crystal; space group; case; functional; remark; energy of substitution [eV]
Mo3Zn2O8; P63mc, No. 186; W replacing Zn (4-fold site), substituted fraction x = 1/4; HSE06; doubtful: it includes the strain energy of another functional's geometry; 2.7